Simulation summary

Ca-doped m-ZrO₂ (P21/c), 3.12 cat% Ca, with 1.56% compensating O vacancies, clamped to the polar phase's (001) plane at +1% biaxial strain, in its own lowest orientation, one quasi-random Zr31CaO63 cell
functional: r2SCAN+rVV10
mean Bader charge of Ca: 1.57 e
mean Bader charge of Zr: 2.68 e
mean Bader charge of O: -1.34 e